bare Ru(0001) versus amorphous Si2N2O with 1.7 NH2, 3.4 OH and 3.4 NH per nm², initial uptake of bis(cyclopentadienyl)ruthenium with no inhibitor, precursor at 10 Pa by transition-state theory on r2SCAN+rVV10 (no better than guessing on published processes) (remark: this method missed its lab check on sticking probabilities; first steps on ideal surfaces, not a film's selectivity; one patch of a glass that a learned potential made; the limits are for a further step that takes 1 s or no time; the slab has a lower form; this approach missed its lab check on selectivity; uptake on Ru(0001) may be too high) → lower limit of log10 of the uptake rate on Ru(0001) over that on Si2N2O (150 °C) 21.8, upper limit of log10 of the uptake rate on Ru(0001) over that on Si2N2O (150 °C) 25.7